DFT results

When KNbO3 (space group Pm-3m) (on the lattice of AgNbO3) is calculated with PET-OMat-S (machine-learned potential), the lowest optical phonon at the zone centre (negative if imaginary) is -170.8 cm⁻¹. We ran MACE-MPA-0 (machine-learned potential) on HfZrTi<sub>2</sub>O<sub>8</sub> (space group Pmm2) (shear strain of +3% between the [001] and [010] directions) and found that its energy relative to the unstrained cell is 0.806 meV/atom and its shear stress is 0.786 GPa. When LuScO<sub>2</sub>Br<sub>2</sub> (space group P4mm) is calculated with PBEsol, the mean electron mass is 2.13 electron masses. When a sheet of CdMnCl4 (+2.4% biaxial strain in its plane) is calculated with PW91, the net moment is 0.8 μB per atom. We ran optB88-vdW on IrNiCu (space group Fmm2) (remark: doubtful) and found that its net moment is 0.2 μB per atom. We ran LDA on cubic perovskite cesium cadmium fluoride (space group Pm-3m) and found that its mean electron mass is 0.38 electron masses. When HfZr<sub>2</sub>NbN<sub>4</sub> (space group Cmmm) is calculated with r2SCAN (remark: doubtful: it includes the strain energy of another functional's geometry), the energy of formation is -1.8 eV per atom. When Sn<sub>3</sub>Ge<sub>8</sub>C (space group Pm) is calculated with GFN1-xTB (tight binding), the volume is 23 Å³ per atom. When Fe2GeS2Se (space group Pc) (-0.8% uniaxial strain along [001]) is calculated with AM05 (remark: doubtful), the hole mass (harmonic mean over directions) is 0.793 m_e. We ran PBEsol on B2 AlPd and found that its shear modulus (Hill average) is 55.85 GPa, its Young's modulus (Hill average) is 151.1 GPa, its elastic constant C11 is 208.1 GPa, its elastic constant C12 is 152.4 GPa, its elastic constant C44 is 88.72 GPa and its Poisson's ratio (Hill average) is 0.353. When trigonal WMo2ReS8 (space group P3m1, No. 156) (+1% biaxial strain in the (0001) plane) is calculated with PBE, the density of states within about 0.4 eV of the Fermi level is 0.259 states/eV per atom, the spin polarisation near the Fermi level is 17.74 % and the largest spin moment on one atom is 0.383 μB. When GeSiO4 (space group F-43m) is calculated with PBE+rVV10L, the mean electron mass is 0.47 electron masses. We ran PBEsol on Ir<sub>2</sub>TlPb<sub>2</sub> (space group P-3m1) (+2.4% [0001] uniaxial strain) and found that its volume is 21 Å³ per atom. When SrNiO<sub>2</sub> (space group Cmcm) (magnetic ordering: ferromagnetic) is calculated with r2SCAN, the largest spin moment on one atom is 0.000 μB. We ran r2SCAN on V<sub>4</sub>Ni<sub>4</sub>PbSi<sub>3</sub> (space group P-43m) (remark: doubtful) and found that its density of states within about 0.4 eV of the Fermi level is 0.765 states/eV per atom, its spin polarisation near the Fermi level is 91.01 % and its largest spin moment on one atom is 1.635 μB. We ran PET-OMat-S (machine-learned potential) on OsRhAl2 (space group Fm-3m) and found that its shear modulus (Hill average) is 121.2 GPa, its Young's modulus (Hill average) is 305.7 GPa, its elastic constant C11 is 370.0 GPa, its elastic constant C12 is 134.3 GPa, its elastic constant C44 is 123.5 GPa and its Poisson's ratio (Hill average) is 0.261. When Sn2SbNbO6 (space group Pmm2) (on the lattice of Pb2SbNbO6) is calculated with optB86b-vdW, the density of states within about 0.2 eV of the Fermi level is 0.228 states/eV per atom. We ran PBEsol on LiBr (lithium bromide) (space group P6<sub>3</sub>/mmc) and found that its density is 3.653 g/cm³, its mean distance to the nearest neighbour is 2.703 Å, its lattice constant a is 3.792 Å, its lattice constant c is 6.342 Å and its shortest distance from Li to another atom is 2.703 Å. In experiments on LiBr (Fm-3m), the density is 3.47 g/cm³ (single crystal, 298 K). We ran LDA on ScInN<sub>2</sub> (space group P4/mmm) (remark: doubtful) and found that its hole mass (harmonic mean over directions) is 0.518 m_e. We ran PBEsol on MnAs<sub>4</sub> (space group P-1) and found that its volume is 18 Å³ per atom. When an ultrathin sheet of PbSe (lead selenide) (in the SnSe lattice) is calculated with HSE06, the ionization potential is 4.4 eV. When Ge (germanium) (space group Ia-3) (at p = 2.5 GPa) is calculated with PBE, the density of states within about 0.2 eV of the Fermi level is 0.200 states/eV per atom. When SnZnO<sub>2</sub> (space group P4mm) is calculated with r2SCAN+D3(BJ), the hole mass (harmonic mean over directions) is 0.832 m_e. We ran LDA on La<sub>2</sub>GaScO<sub>6</sub> (space group P4/mmm) (at p = 20 GPa) and found that its theoretical band gap is 2.8 eV. When rhombohedral BaSrHf2O6 (space group R3m) is calculated with LDA, the mean electron mass is 0.46 electron masses. We ran PBE+D3 on Ba<sub>2</sub>PbSnO<sub>6</sub> (space group I4/m) (at p = 6 GPa) and found that its hole mass (harmonic mean over directions) is 1.340 m_e. When Nb<sub>8</sub>As<sub>3</sub>P<sub>5</sub> (space group Cm) ((001) biaxial strain, ε = +1%) is calculated with PET-OMat-S (machine-learned potential), the energy relative to the unstrained cell is 2.946 meV/atom and the mean in-plane stress, positive in tension is 2.695 GPa. When Na<sub>2</sub>HfMoO<sub>6</sub> (space group R3) (+1.5% [1-100] uniaxial strain) is calculated with PBEsol, the energy relative to the unstrained cell is 0.607 meV/atom and the uniaxial stress, positive in tension is 2.392 GPa. When SrTi<sub>3</sub>O<sub>6</sub> (space group R32) is calculated with PBEsol (remark: doubtful), the largest spin moment on one atom is 0.701 μB. We ran PBEsol+D3 on trigonal tellurium (space group P3<sub>1</sub>21) ((0001) biaxial strain, ε = -3%) and found that its lowest optical phonon at the zone centre (negative if imaginary) is 57.83 cm⁻¹. We ran GFN1-xTB (tight binding) on SnZrNb<sub>2</sub>S<sub>8</sub> (space group P3m1) ((0001) biaxial strain, ε = +0.8%) (remark: doubtful: it relaxed to a cell whose proportions differ from the given one's by over 8%) and found that its volume is 18 Å³ per atom. When K<sub>2</sub>SeBr<sub>6</sub> (potassium hexabromoselenate) (space group Fm-3m) ((001) biaxial strain, ε<sub>∥</sub> = +2.25%, ε<sub>⊥</sub> = 0) is calculated with PBEsol, the theoretical band gap is 1.6 eV.